compound & symmetry & case & functional & remark & result \\
\hline
CCl2F3I & Cmce & +2.4% uniaxial strain along [001] & r2SCAN+D3(BJ) & doubtful & electron effective mass m* 3.09 m0 \\
Sr2AuCuP2 & P-6m2 & - & LAK & doubtful: it includes the strain energy of another functional's geometry & formation energy per atom -0.9 eV per atom \\
Ta-Co-Ni compound TaCoNi$_{2}$ & #38 & - & r2SCAN & - & maximum distance from Ni to its first-shell neighbors 2.724 Å \\
Ca$_{2}$PtNi$_{3}$P$_{4}$ (calcium platinum nickel phosphide) & #115 & - & PET-OMat-S (machine-learned potential) & - & G$_{VRH}$ 45.53 GPa; E$_{VRH}$ 121.6 GPa; C$_{11}$ 176.8 GPa; C$_{12}$ 83.79 GPa; C$_{13}$ 96.49 GPa; C$_{33}$ 204.4 GPa \\
MnHgTe2 & R-3m & spins up-up-down-down & PBEsol & doubtful & relative total energy (ferromagnetic start = 0) 76.49 meV per Mn atom \\
Ta3W2Mo & Cmmm & -0.5% biaxial strain in the (100) plane & EAM (force field) & - & strain energy 1.070 meV per atom; direction-averaged in-plane stress σ$_{ip}$ (positive for tension) -2.051 GPa \\
HfAgZn2 & Fm-3m & - & N12 & - & lowest optical phonon frequency at Γ (imaginary shown as negative) 119.8 1/cm; reflectance (589 nm) 48.77 %; refractive index at 589 nm 2.953; Im(ñ) at 589 nm 2.726; refractive index at 193 nm 1.645; Im(ñ) at 193 nm 2.364 \\
Sb$_{4}$Te$_{3}$ & #166 & - & SevenNet-l3i5 (machine-learned potential) & - & volume per atom 33 Å^3/atom \\